Relaxed structures from a DFT study of W on B's site in Al7BN8 (Cm)

They can include metastable forms and reference structures, such as a clean host or a free molecule. Learned potentials proposed many of the starting structures, and made any amorphous part.

A periodic cell (Al42B5N48W, charge +3), relaxed in HSE06:
96
Lattice="9.7657 0 0.0055 4.8829 -9.1373 0.0027 -0.0177 0 -10.5579" pbc="T T T"
Al 5 -6.076 -10.553
Al 9.883 -3.064 -10.55
Al 5.008 -0.001 -10.552
N 12.901 -6.099 -10.539
N 8.018 -3.04 -10.541
N 3.121 -0.001 -10.521
Al 7.346 -7.588 -9.786
Al 2.463 -1.552 -9.788
N 10.373 -7.584 -9.665
Al 12.248 -7.59 -9.696
Al 2.481 -4.629 -9.656
Al 7.365 -4.511 -9.653
N 5.489 -1.555 -9.668
Al 7.364 -1.549 -9.699
N 5.485 -7.638 -9.632
N 10.369 -4.594 -9.624
N 5.487 -4.545 -9.627
N 10.368 -1.502 -9.63
N 7.983 -7.565 -7.895
Al 9.989 -7.552 -7.891
Al 4.842 -7.519 -7.913
Al 4.947 -4.591 -7.864
Al 9.83 -4.549 -7.861
N 3.1 -1.574 -7.898
Al 5.106 -1.587 -7.894
Al 9.725 -1.621 -7.911
N 12.729 -7.499 -7.804
N 3.035 -4.755 -7.799
N 7.918 -4.385 -7.796
N 7.845 -1.64 -7.808
N 5.538 -6.11 -6.997
N 10.594 -6.057 -6.991
B 12.214 -6.081 -6.98
Al 7.359 -5.946 -6.953
Al 2.476 -3.193 -6.956
N 5.711 -3.081 -6.994
B 7.331 -3.057 -6.982
N 10.422 -3.029 -6.994
N 0.718 -0.002 -7.019
W 2.582 -0.001 -7.011
N 5.426 -0.001 -6.989
Al 7.341 -0.001 -6.978
N 12.745 -6.096 -5.409
N 7.862 -3.043 -5.412
Al 4.872 -6.091 -5.271
N 8.011 -6.096 -5.255
N 3.128 -3.044 -5.258
Al 9.755 -3.048 -5.268
Al 9.896 -6.076 -5.239
Al 5.013 -3.063 -5.242
Al 0.031 -0.001 -5.155
N 3.038 -0.001 -5.202
Al 5.01 -0.001 -5.183
N 7.955 -0.001 -5.25
N 5.496 -7.597 -4.352
Al 2.498 -4.556 -4.353
N 5.5 -4.607 -4.36
Al 7.38 -4.583 -4.351
N 10.383 -4.532 -4.357
N 10.385 -7.612 -4.333
Al 12.261 -7.623 -4.338
N 5.503 -1.527 -4.336
Al 7.378 -1.516 -4.34
N 10.379 -1.542 -4.348
Al 7.358 -7.482 -4.239
Al 2.474 -1.657 -4.242
Al 4.953 -7.622 -2.552
Al 4.966 -4.561 -2.579
Al 9.848 -4.578 -2.576
Al 4.976 -1.547 -2.551
N 12.81 -7.748 -2.513
Al 9.859 -7.592 -2.548
N 7.938 -7.468 -2.469
N 7.929 -4.7 -2.523
N 3.047 -4.439 -2.526
N 3.055 -1.672 -2.472
Al 9.836 -1.517 -2.549
N 7.928 -1.391 -2.515
N 5.724 -6.089 -1.738
B 7.349 -6.058 -1.716
N 10.444 -6.079 -1.712
Al 12.278 -6.088 -1.704
B 2.467 -3.081 -1.719
N 5.561 -3.059 -1.715
Al 7.396 -3.051 -1.707
N 10.607 -3.049 -1.735
N 0.677 0 -1.714
Al 2.512 -0.001 -1.707
N 5.719 0 -1.741
B 7.347 -0.001 -1.731
N 7.872 -6.048 -0.146
N 2.99 -3.092 -0.148
N 7.872 -0.001 -0.14
Al 9.774 -6.071 -0.013
Al 4.891 -3.069 -0.016
Al 9.761 -0.001 -0.007

A periodic cell (Al42B5N48W, charge +2, net moment 1 μB), relaxed in HSE06 with forces of up to 0.15 eV/Å left:
96
Lattice="9.7657 0 0.0055 4.8829 -9.1373 0.0027 -0.0177 0 -10.5579" pbc="T T T"
Al 4.999 -6.08 -10.546
N 12.899 -6.095 -10.541
Al 9.883 -3.059 -10.543
N 8.017 -3.044 -10.543
N 3.118 -0.002 -10.521
Al 5.006 -0.002 -10.548
Al 7.343 -7.586 -9.767
Al 2.464 -1.554 -9.759
N 10.388 -7.584 -9.674
Al 12.259 -7.59 -9.687
Al 2.482 -4.625 -9.653
Al 7.366 -4.513 -9.651
N 5.506 -1.554 -9.676
Al 7.376 -1.549 -9.689
N 5.476 -7.636 -9.63
N 10.369 -4.595 -9.625
N 5.486 -4.544 -9.628
N 10.362 -1.502 -9.626
N 8.008 -7.517 -7.953
Al 4.867 -7.56 -7.88
Al 9.955 -7.538 -7.904
Al 4.947 -4.596 -7.861
Al 9.831 -4.541 -7.859
N 3.133 -1.62 -7.945
Al 5.07 -1.6 -7.906
Al 9.754 -1.575 -7.877
N 12.731 -7.501 -7.802
N 3.034 -4.758 -7.798
N 7.919 -4.38 -7.796
N 7.848 -1.637 -7.804
N 5.581 -9.135 -7.003
W 7.55 -9.126 -6.979
N 10.266 -9.136 -6.985
N 5.542 -6.108 -6.997
N 10.598 -6.057 -6.994
B 12.215 -6.082 -6.988
Al 7.369 -5.968 -6.978
Al 2.486 -3.166 -6.981
N 5.717 -3.081 -6.997
B 7.332 -3.054 -6.99
N 10.424 -3.028 -6.994
Al 7.324 0 -6.979
N 12.748 -6.096 -5.408
N 7.864 -3.045 -5.411
Al 4.876 -6.094 -5.275
N 8.007 -6.105 -5.262
N 3.124 -3.04 -5.263
Al 9.758 -3.046 -5.272
N 7.946 -0.002 -5.25
Al 9.894 -6.08 -5.245
Al 5.01 -3.06 -5.248
Al 0.039 0 -5.195
Al 4.987 -0.002 -5.167
N 3.024 -0.01 -5.121
Al 2.497 -4.554 -4.364
N 5.499 -4.605 -4.362
Al 7.38 -4.588 -4.362
N 10.382 -4.535 -4.359
N 5.486 -7.596 -4.346
N 10.388 -7.61 -4.331
Al 12.264 -7.625 -4.34
N 5.506 -1.531 -4.334
Al 7.382 -1.516 -4.342
N 10.364 -1.544 -4.344
Al 7.352 -7.496 -4.239
Al 2.465 -1.65 -4.242
Al 4.95 -7.624 -2.554
Al 4.964 -4.564 -2.581
Al 9.847 -4.575 -2.579
Al 4.971 -1.55 -2.552
Al 9.832 -1.516 -2.551
N 12.807 -7.748 -2.51
Al 9.854 -7.591 -2.549
N 7.934 -7.462 -2.465
N 7.928 -4.698 -2.53
N 3.045 -4.442 -2.532
N 3.05 -1.68 -2.467
N 7.924 -1.391 -2.512
N 5.72 -6.09 -1.736
B 7.351 -6.062 -1.713
N 10.442 -6.077 -1.714
Al 12.277 -6.087 -1.705
B 2.468 -3.077 -1.714
N 5.559 -3.063 -1.716
Al 7.394 -3.052 -1.707
N 10.603 -3.049 -1.733
N 0.676 -0.001 -1.714
Al 2.511 -0.003 -1.702
N 5.714 -0.001 -1.742
B 7.345 -0.001 -1.726
N 7.87 -6.048 -0.154
N 2.987 -3.091 -0.154
N 7.876 -0.001 -0.142
Al 9.772 -6.075 -0.012
Al 4.89 -3.064 -0.014
Al 0.001 -0.001 -0.007

A periodic cell (Al42B5N48W, charge +1, net moment 2 μB), relaxed in HSE06:
96
Lattice="9.7657 0 0.0055 4.8829 -9.1373 0.0027 -0.0177 0 -10.5579" pbc="T T T"
Al 4.999 -6.08 -10.543
N 12.898 -6.093 -10.54
Al 9.881 -3.059 -10.541
N 8.015 -3.046 -10.543
N 3.116 -0.001 -10.51
Al 5.006 -0.001 -10.545
Al 7.348 -7.576 -9.744
N 10.4 -7.585 -9.681
Al 12.266 -7.59 -9.679
Al 2.465 -1.564 -9.746
N 5.516 -1.554 -9.684
Al 7.382 -1.55 -9.682
N 5.476 -7.632 -9.633
Al 2.481 -4.624 -9.649
N 10.366 -4.598 -9.624
N 5.483 -4.541 -9.627
Al 7.364 -4.516 -9.646
N 10.359 -1.507 -9.63
N 8.027 -7.433 -7.972
N 3.145 -1.706 -7.975
Al 4.884 -7.592 -7.865
Al 9.935 -7.526 -7.912
Al 4.939 -4.599 -7.857
Al 9.822 -4.541 -7.854
Al 5.052 -1.613 -7.915
Al 9.767 -1.548 -7.863
N 12.73 -7.503 -7.799
N 3.028 -4.77 -7.796
N 7.912 -4.37 -7.792
N 7.846 -1.636 -7.802
N 5.532 -6.107 -6.997
N 10.601 -6.056 -6.993
B 12.215 -6.089 -6.993
Al 7.362 -5.969 -6.982
Al 2.479 -3.17 -6.985
N 5.719 -3.083 -6.997
B 7.332 -3.049 -6.995
N 10.415 -3.033 -6.995
N 0.664 -0.002 -7.009
W 2.758 0 -7.029
N 5.354 -0.001 -6.993
Al 7.312 -0.001 -6.974
N 12.749 -6.095 -5.404
N 7.866 -3.044 -5.407
Al 4.876 -6.096 -5.276
N 8.003 -6.104 -5.258
Al 5.007 -3.055 -5.25
N 3.12 -3.036 -5.261
Al 9.759 -3.043 -5.273
Al 9.89 -6.085 -5.247
Al 0.06 -0.001 -5.23
Al 4.952 -0.001 -5.154
N 7.946 -0.001 -5.248
N 3.054 -0.001 -5.063
N 5.497 -4.602 -4.362
Al 7.379 -4.59 -4.365
Al 2.496 -4.549 -4.368
N 10.38 -4.537 -4.36
N 5.475 -7.595 -4.344
N 10.399 -7.605 -4.328
Al 12.268 -7.628 -4.342
Al 7.35 -7.525 -4.253
Al 2.468 -1.614 -4.256
N 5.517 -1.534 -4.331
Al 7.386 -1.511 -4.344
N 10.358 -1.544 -4.341
Al 4.951 -7.626 -2.558
Al 9.851 -7.589 -2.554
Al 4.963 -4.565 -2.584
Al 9.845 -4.574 -2.581
Al 4.968 -1.55 -2.557
Al 9.835 -1.513 -2.555
N 12.807 -7.749 -2.504
N 7.93 -7.454 -2.461
N 7.927 -4.692 -2.532
N 3.045 -4.447 -2.534
N 3.047 -1.685 -2.464
N 7.925 -1.389 -2.507
N 5.716 -6.088 -1.735
B 7.353 -6.067 -1.712
N 10.441 -6.075 -1.713
Al 12.276 -6.088 -1.704
B 2.47 -3.073 -1.715
N 5.558 -3.063 -1.716
Al 7.393 -3.051 -1.707
N 10.599 -3.05 -1.732
N 0.678 0 -1.712
Al 2.514 -0.001 -1.698
N 5.711 0 -1.742
B 7.348 -0.001 -1.723
N 7.868 -6.046 -0.159
N 2.985 -3.094 -0.162
N 7.882 -0.001 -0.139
Al 9.77 -6.078 -0.011
Al 4.888 -3.061 -0.014
Al 0.009 -0.001 -0.002

A periodic cell (Al42B5N48W, net moment 3 μB), relaxed in HSE06:
96
Lattice="9.7657 0 0.0055 4.8829 -9.1373 0.0027 -0.0177 0 -10.5579" pbc="T T T"
N 3.141 -0.001 -10.55
Al 5.017 0 -10.55
Al 5.011 -6.081 -10.54
N 12.905 -6.088 -10.538
N 8.02 -3.053 -10.541
Al 9.89 -3.062 -10.54
Al 7.365 -7.614 -9.697
N 10.418 -7.589 -9.683
Al 12.277 -7.588 -9.675
N 5.534 -1.551 -9.691
Al 7.393 -1.551 -9.681
Al 2.476 -1.531 -9.718
N 5.476 -7.631 -9.632
Al 2.486 -4.612 -9.649
N 10.367 -4.604 -9.623
N 5.484 -4.535 -9.626
Al 7.368 -4.526 -9.642
N 10.355 -1.511 -9.635
N 8.068 -7.351 -7.991
N 3.182 -1.802 -8.016
Al 4.891 -7.6 -7.861
Al 9.927 -7.527 -7.913
Al 4.944 -4.6 -7.854
Al 9.823 -4.547 -7.85
Al 5.049 -1.62 -7.922
Al 9.767 -1.548 -7.866
N 12.736 -7.504 -7.796
N 3.034 -4.788 -7.794
N 7.914 -4.358 -7.786
N 7.847 -1.639 -7.802
W 2.714 -0.027 -7.104
N 5.539 -6.107 -6.995
N 10.614 -6.059 -6.991
B 12.221 -6.094 -6.997
Al 7.377 -5.973 -6.977
Al 2.492 -3.183 -6.991
N 5.728 -3.085 -6.995
B 7.336 -3.05 -6.999
N 10.422 -3.035 -6.995
N 0.618 -0.011 -6.997
N 5.362 -0.006 -6.999
Al 7.315 -0.003 -6.972
N 12.756 -6.095 -5.399
N 7.872 -3.039 -5.401
Al 4.882 -6.094 -5.274
N 3.12 -3.038 -5.26
Al 5.006 -3.049 -5.254
Al 9.764 -3.041 -5.273
Al 4.945 -9.135 -5.219
Al 9.797 -9.132 -5.161
N 8.007 -6.087 -5.247
Al 9.891 -6.085 -5.25
N 7.946 0.001 -5.242
N 7.935 -9.125 -5.01
N 5.5 -4.595 -4.361
Al 7.382 -4.583 -4.36
Al 2.501 -4.547 -4.366
N 10.385 -4.537 -4.359
N 5.474 -7.588 -4.339
N 10.404 -7.603 -4.332
Al 12.269 -7.627 -4.342
Al 7.359 -7.531 -4.264
Al 2.477 -1.593 -4.266
N 5.517 -1.528 -4.336
Al 7.383 -1.507 -4.344
N 10.36 -1.546 -4.339
Al 4.956 -7.622 -2.557
Al 9.845 -7.587 -2.561
Al 4.964 -4.563 -2.582
Al 9.846 -4.574 -2.581
Al 4.963 -1.547 -2.564
Al 9.84 -1.514 -2.556
N 12.81 -7.748 -2.502
N 7.926 -7.432 -2.462
N 7.93 -4.681 -2.528
N 3.048 -4.454 -2.535
N 3.045 -1.696 -2.469
N 7.929 -1.388 -2.505
N 5.565 -9.136 -1.713
Al 7.405 -9.133 -1.713
N 10.601 -9.135 -1.746
B 12.236 -9.136 -1.722
N 5.715 -6.084 -1.734
B 7.358 -6.074 -1.704
N 10.441 -6.076 -1.711
Al 12.278 -6.089 -1.7
B 2.475 -3.066 -1.712
N 5.557 -3.058 -1.716
N 10.598 -3.052 -1.734
Al 7.394 -3.047 -1.703
N 7.861 -6.057 -0.157
N 2.978 -3.084 -0.172
N 7.892 -0.001 -0.142
Al 9.762 -6.089 -0.006
Al 4.879 -3.052 -0.011
Al 0.019 0 -0.001

A periodic cell (Al42B5N48W, charge -1, net moment 4 μB), relaxed in HSE06:
96
Lattice="9.7657 0 0.0055 4.8829 -9.1373 0.0027 -0.0177 0 -10.5579" pbc="T T T"
Al -0.001 -0.006 -10.552
Al 4.999 -6.082 -10.534
N 12.892 -6.088 -10.526
N 8.01 -3.063 -10.531
Al 9.882 -3.07 -10.532
Al 5.008 -0.007 -10.547
Al 7.359 -7.625 -9.684
N 10.413 -7.597 -9.683
Al 12.269 -7.593 -9.666
N 5.535 -1.554 -9.689
Al 7.389 -1.558 -9.671
Al 2.475 -1.529 -9.694
N 5.463 -7.631 -9.634
Al 2.475 -4.609 -9.626
N 10.353 -4.613 -9.615
N 5.469 -4.537 -9.617
Al 7.357 -4.54 -9.624
N 10.346 -1.52 -9.633
N 8.076 -7.266 -8.024
N 3.205 -1.902 -8.043
Al 4.88 -7.598 -7.856
Al 9.903 -7.527 -7.911
Al 5.03 -1.63 -7.918
Al 9.765 -1.551 -7.854
N 12.721 -7.507 -7.794
N 3.013 -4.806 -7.772
Al 4.919 -4.59 -7.841
Al 9.804 -4.562 -7.839
N 7.896 -4.347 -7.771
N 7.838 -1.644 -7.798
W 2.7 -0.027 -7.125
N 5.522 -6.099 -6.99
N 10.608 -6.069 -6.981
B 12.21 -6.102 -6.995
Al 7.363 -5.98 -6.97
Al 2.48 -3.169 -6.972
N 5.728 -3.085 -6.984
B 7.328 -3.052 -6.996
N 10.405 -3.052 -6.989
N 0.56 -0.005 -7.015
N 5.354 -0.01 -6.998
Al 7.31 -0.007 -6.968
N 12.752 -6.109 -5.385
N 7.87 -3.042 -5.389
Al 4.876 -6.103 -5.27
Al 9.76 -3.048 -5.268
N 8.005 -6.081 -5.238
Al 9.884 -6.094 -5.245
N 3.124 -3.07 -5.241
Al 5.003 -3.057 -5.248
Al 0.066 -0.006 -5.239
Al 4.904 -0.006 -5.156
N 7.94 -0.007 -5.233
N 3.084 0 -4.928
Al 2.496 -4.564 -4.356
N 5.498 -4.604 -4.352
Al 7.378 -4.585 -4.354
N 5.468 -7.596 -4.337
N 10.407 -7.608 -4.325
Al 12.266 -7.637 -4.335
Al 7.359 -7.546 -4.283
N 10.381 -4.546 -4.35
Al 2.477 -1.599 -4.294
N 10.351 -1.553 -4.337
N 5.524 -1.542 -4.329
Al 7.384 -1.514 -4.337
Al 4.953 -7.629 -2.557
Al 9.83 -7.594 -2.562
Al 4.954 -4.57 -2.577
Al 9.837 -4.58 -2.575
Al 4.946 -1.557 -2.565
Al 9.839 -1.522 -2.555
N 12.806 -7.757 -2.492
N 7.912 -7.428 -2.462
N 7.923 -4.678 -2.524
N 3.041 -4.472 -2.527
N 3.028 -1.72 -2.469
N 7.925 -1.394 -2.495
N 5.703 -6.089 -1.729
B 7.351 -6.086 -1.698
N 10.43 -6.085 -1.704
Al 12.268 -6.098 -1.689
B 2.469 -3.068 -1.704
N 5.547 -3.065 -1.708
Al 7.385 -3.052 -1.693
N 10.586 -3.061 -1.728
N 0.676 -0.006 -1.714
Al 2.517 -0.007 -1.728
N 5.709 -0.006 -1.748
B 7.347 -0.006 -1.719
N 7.847 -6.062 -0.162
N 2.965 -3.09 -0.171
N 7.888 -0.006 -0.136
Al 9.747 -6.099 0.004
Al 4.864 -3.051 0
N 3.153 -0.007 -0.005

A periodic cell (Al42B5N48W, charge -2, net moment 3 μB), relaxed in HSE06:
96
Lattice="9.7657 0 0.0055 4.8829 -9.1373 0.0027 -0.0177 0 -10.5579" pbc="T T T"
N 3.136 -0.004 -10.555
Al 9.892 -9.129 -10.547
Al 5.001 -6.084 -10.535
N 12.893 -6.076 -10.52
Al 9.888 -3.061 -10.547
Al 7.369 -7.627 -9.657
N 10.411 -7.585 -9.673
Al 7.369 -4.529 -9.666
Al 2.487 -1.532 -9.702
N 5.548 -1.542 -9.708
Al 7.404 -1.546 -9.712
N 5.472 -7.628 -9.626
Al 12.269 -7.576 -9.65
Al 2.49 -4.592 -9.627
N 10.369 -4.597 -9.62
N 5.478 -4.533 -9.632
N 10.358 -1.516 -9.637
N 3.224 -1.911 -8.063
N 8.072 -7.286 -7.983
Al 4.886 -7.588 -7.854
Al 9.899 -7.527 -7.9
Al 4.927 -4.583 -7.854
Al 5.05 -1.628 -7.937
Al 9.769 -1.55 -7.859
N 12.729 -7.497 -7.78
N 3.02 -4.799 -7.77
Al 9.814 -4.551 -7.846
N 7.907 -4.351 -7.822
N 7.846 -1.628 -7.843
W 2.694 -0.074 -7.114
N 5.435 -9.134 -7.013
N 5.535 -6.088 -6.994
N 10.613 -6.063 -6.983
B 12.222 -6.098 -6.991
Al 7.378 -5.956 -6.966
Al 2.49 -3.155 -6.966
N 5.731 -3.083 -7.011
B 7.344 -3.049 -7.038
N 10.414 -3.046 -6.983
N 5.371 -0.014 -7.002
Al 7.326 -0.017 -6.964
N 7.867 -3.032 -5.521
N 12.77 -6.103 -5.384
Al 4.898 -6.088 -5.267
Al 5.033 -3.049 -5.256
Al 4.951 -9.135 -5.234
Al 9.891 -6.082 -5.243
N 8.012 -6.045 -5.227
N 3.148 -3.064 -5.239
Al 9.742 -3.038 -5.25
Al 4.929 -0.002 -5.155
N 7.944 -0.022 -5.222
N 7.987 -9.107 -4.932
Al 2.512 -4.556 -4.353
N 5.524 -4.593 -4.355
N 10.401 -4.544 -4.355
N 5.481 -7.587 -4.337
N 10.418 -7.597 -4.326
Al 12.279 -7.637 -4.333
Al 7.375 -7.52 -4.271
Al 7.425 -4.508 -4.315
Al 2.496 -1.579 -4.305
Al 7.429 -1.574 -4.302
N 5.548 -1.536 -4.333
N 10.374 -1.533 -4.347
Al 4.956 -7.63 -2.555
Al 9.835 -7.575 -2.56
Al 4.987 -4.567 -2.579
Al 9.804 -4.548 -2.587
Al 4.976 -1.542 -2.569
Al 9.807 -1.538 -2.572
N 12.811 -7.706 -2.492
N 7.921 -7.459 -2.452
N 7.902 -4.81 -2.459
N 3.066 -4.455 -2.527
N 3.052 -1.712 -2.475
N 7.909 -1.256 -2.439
Al 7.438 -3.045 -1.804
N 10.588 -9.111 -1.739
B 12.24 -9.097 -1.709
N 5.697 -6.105 -1.72
B 7.367 -6.11 -1.688
N 10.433 -6.059 -1.707
Al 12.272 -6.066 -1.69
B 2.49 -3.06 -1.713
N 5.579 -3.055 -1.724
N 10.616 -3.053 -1.726
N 0.68 -0.015 -1.719
Al 2.521 -0.018 -1.726
N 2.99 -3.082 -0.179
N 12.779 -9.103 -0.112
N 7.856 -6.085 -0.135
Al 4.906 -9.136 0.004
Al 9.754 -6.087 0.002
N 8.037 -3.054 -0.028
Al 4.891 -3.043 -0.021

A periodic cell (Al42B5N48W, charge -3, net moment 4 μB), relaxed in HSE06 with forces of up to 0.12 eV/Å left:
96
Lattice="9.7657 0 0.0055 4.8829 -9.1373 0.0027 -0.0177 0 -10.5579" pbc="T T T"
Al 9.881 -9.122 -10.545
Al 4.992 -6.092 -10.533
N 12.883 -6.071 -10.512
N 3.126 -0.01 -10.543
N 10.403 -7.58 -9.663
Al 7.369 -4.529 -9.702
Al 2.482 -1.539 -9.701
N 5.544 -1.541 -9.717
Al 7.402 -1.547 -9.75
N 5.465 -7.632 -9.617
Al 7.362 -7.638 -9.635
Al 12.261 -7.567 -9.635
Al 2.489 -4.584 -9.624
N 10.37 -4.594 -9.621
N 5.476 -4.537 -9.642
N 10.356 -1.521 -9.638
N 3.217 -1.906 -8.058
N 8.069 -7.292 -7.958
Al 9.898 -7.528 -7.888
Al 4.929 -4.585 -7.861
N 7.906 -4.358 -7.864
Al 5.046 -1.625 -7.946
N 7.844 -1.62 -7.885
Al 9.763 -1.555 -7.86
Al 4.883 -7.59 -7.845
N 12.727 -7.497 -7.768
N 3.022 -4.796 -7.769
Al 9.813 -4.546 -7.847
B 7.347 -3.049 -7.08
W 2.69 -0.072 -7.1
N 5.537 -6.087 -6.994
N 10.614 -6.062 -6.979
B 12.225 -6.099 -6.981
Al 7.383 -5.938 -6.954
Al 2.485 -3.153 -6.957
N 5.722 -3.084 -7.036
N 10.41 -3.046 -6.975
N 0.552 -0.002 -7.013
N 5.376 -0.018 -7
Al 7.334 -0.033 -6.956
N 7.853 -3.027 -5.62
N 12.778 -6.107 -5.383
Al 4.91 -6.082 -5.261
Al 5.054 -3.049 -5.261
Al 9.889 -6.076 -5.236
N 8.013 -6.017 -5.212
N 3.161 -3.062 -5.24
Al 9.711 -3.038 -5.225
Al 0.064 -0.002 -5.231
N 7.944 -0.045 -5.208
Al 4.944 -0.006 -5.149
N 7.998 -9.1 -4.934
N 5.535 -4.59 -4.358
N 10.418 -4.549 -4.357
N 10.391 -1.526 -4.351
N 5.483 -7.589 -4.336
N 10.42 -7.595 -4.325
Al 12.282 -7.649 -4.328
Al 7.38 -7.507 -4.266
Al 2.522 -4.554 -4.348
Al 7.46 -4.43 -4.268
Al 7.461 -1.651 -4.26
Al 2.505 -1.576 -4.301
N 5.559 -1.538 -4.333
Al 4.948 -7.644 -2.552
Al 9.827 -7.563 -2.557
Al 5.012 -4.573 -2.579
Al 9.754 -4.517 -2.601
Al 9.758 -1.569 -2.586
Al 5 -1.538 -2.568
N 12.806 -7.67 -2.488
N 3.082 -4.448 -2.524
N 3.069 -1.712 -2.473
N 7.916 -7.498 -2.444
N 7.873 -4.905 -2.412
N 7.883 -1.167 -2.399
Al 7.478 -3.047 -1.91
N 10.574 -9.087 -1.728
B 12.235 -9.055 -1.695
B 7.363 -6.151 -1.671
N 5.683 -6.13 -1.71
N 10.424 -6.04 -1.712
Al 12.263 -6.043 -1.689
B 2.499 -3.061 -1.717
N 5.598 -3.056 -1.733
N 10.639 -3.054 -1.725
N 0.669 -0.035 -1.721
Al 2.511 -0.04 -1.721
N 3.003 -3.082 -0.175
N 12.775 -9.077 -0.094
N 7.853 -6.114 -0.113
N 8.038 -3.054 -0.071
Al 9.751 -6.084 -0.003
Al 9.903 -3.062 -0.003
Al 4.905 -3.045 -0.039
Al 0.018 -0.002 -0.001

A periodic cell (Al42B5N48W, charge -5, net moment 4 μB), relaxed in HSE06 with forces of up to 0.11 eV/Å left:
96
Lattice="9.7657 0 0.0055 4.8829 -9.1373 0.0027 -0.0177 0 -10.5579" pbc="T T T"
N 8.028 -9.125 -10.545
Al 14.58 -9.132 -10.519
Al 5.012 -6.087 -10.55
N 7.991 -3.013 -10.489
Al 9.86 -3.038 -10.518
Al 7.389 -7.598 -9.688
N 10.456 -7.61 -9.709
Al 2.503 -4.637 -9.685
N 5.544 -1.556 -9.676
Al 12.345 -7.755 -9.64
N 5.505 -7.609 -9.634
N 10.371 -4.598 -9.632
N 5.489 -4.546 -9.613
Al 7.381 -4.52 -9.609
Al 2.496 -1.501 -9.642
N 10.376 -1.513 -9.628
Al 7.443 -1.397 -9.566
N 8.133 -7.253 -8.047
N 3.22 -1.825 -7.973
Al 4.817 -7.616 -7.877
Al 9.981 -7.503 -7.932
Al 5.065 -1.624 -7.898
Al 9.697 -1.504 -7.873
N 12.686 -7.294 -7.751
N 3.02 -4.713 -7.829
Al 4.921 -4.612 -7.835
Al 9.802 -4.535 -7.849
N 7.897 -4.416 -7.75
N 7.812 -1.845 -7.668
Al 12.3 -9.123 -7.182
W 7.602 -9.069 -7.096
N 5.47 -9.136 -6.999
N 10.266 -9.126 -7.02
N 5.513 -6.12 -6.967
N 10.584 -6.006 -6.996
B 12.232 -6.018 -7.017
Al 2.491 -3.14 -6.962
N 5.71 -3.124 -6.963
B 7.343 -3.119 -6.957
N 10.41 -3.018 -6.997
Al 7.359 -6.035 -6.944
N 12.727 -6.038 -5.517
N 7.895 -3.09 -5.352
N 12.819 -9.116 -5.313
Al 9.909 -6.068 -5.25
Al 9.783 -3.046 -5.263
Al 4.937 -9.133 -5.244
Al 9.843 -9.132 -5.183
Al 4.832 -6.094 -5.206
N 8.023 -6.08 -5.21
N 3.115 -3.083 -5.207
Al 4.994 -3.071 -5.239
N 3.131 -0.026 -4.918
N 5.506 -7.617 -4.353
N 10.43 -7.59 -4.358
Al 12.319 -7.552 -4.357
N 5.531 -1.546 -4.352
Al 7.395 -1.508 -4.407
Al 7.381 -7.567 -4.281
Al 2.563 -4.638 -4.256
N 5.534 -4.584 -4.347
Al 7.396 -4.591 -4.304
N 10.411 -4.534 -4.337
Al 2.483 -1.602 -4.262
N 10.36 -1.539 -4.333
Al 9.885 -7.603 -2.581
Al 4.84 -7.514 -2.598
Al 4.836 -4.685 -2.596
Al 9.898 -4.556 -2.555
Al 4.928 -1.589 -2.58
N 7.91 -1.491 -2.583
N 12.723 -7.972 -2.532
N 7.964 -7.417 -2.461
N 7.977 -4.685 -2.487
Al 9.808 -1.469 -2.548
N 2.956 -4.221 -2.405
N 3.012 -1.633 -2.442
Al 12.394 -6.119 -1.877
N 5.653 -0.058 -1.785
B 7.34 -0.086 -1.809
N 5.53 -9.073 -1.714
Al 7.376 -9.082 -1.706
N 5.811 -6.082 -1.694
B 7.405 -6.065 -1.681
N 10.501 -6.088 -1.738
N 5.529 -3.113 -1.73
Al 7.376 -3.067 -1.678
B 2.462 -2.977 -1.665
N 10.548 -2.99 -1.698
N 7.848 -0.072 -0.356
N 7.926 -6.044 -0.148
N 2.983 -3.035 -0.113
Al 9.831 -6.106 -0.024
N 12.928 -6.144 -0.03
Al 4.891 -3.05 -0.003
Al 5.053 -0.019 -0.006
